Calculated properties

According to optB86b-vdW, WMo [Amm2] (+1.5% uniaxial deformation along [010]) has a density of states within about 0.2 eV of the Fermi level of 0.538 states/eV per atom. At the PBEsol level, HfTiTa2Nb2C6 [P3m1] (-1.2% uniaxial deformation along [0001]) shows a volume of 11 Å³ per atom. According to WC, Y3TaO7 [Cmcm] (remark: doubtful: it includes the strain energy of another functional's geometry) has an energy of formation of -3.5 eV per atom. At the WC level, a sheet of GeBiSbTe4 (remark: doubtful) shows an ionization potential of 4.6 eV. At the GFN1-xTB (tight binding) level, Ge15Si [P3m1] shows a calculated band gap of 0.0 eV. According to r2SCAN, a two-dimensional crystal of titanium diselenide (TiSe2) (with the lattice vectors of HfSe2) has a calculated band gap of 0.3 eV. According to MACE-MPA-0 (machine-learned potential), LuSmIn2 [Fm-3m] (remark: not the ground state) has a volume of 27 Å³ per atom. At the PBE level, Lu5Ni2Bi [I4/mcm] shows an energy of formation of -0.5 eV per atom.